First-principles data

With r2SCAN+U, we obtain for gamma-sodium ferrite a shear modulus μ of 22 GPa and a Young's modulus E of 61 GPa.
With r2SCAN+rVV10, we obtain for LiHgVO4 [Cmcm] a shear modulus μ of 21 GPa and a Young's modulus E of 56 GPa.
With r2SCAN+U, we obtain for SrCu3O4 [Cmmm] a shear modulus μ of 46 GPa and a Young's modulus E of 120 GPa.
With r2SCAN, we obtain for Nb5HfC6 [C2/m, No. 12] a shear modulus μ of 210 GPa and a Young's modulus E of 512 GPa.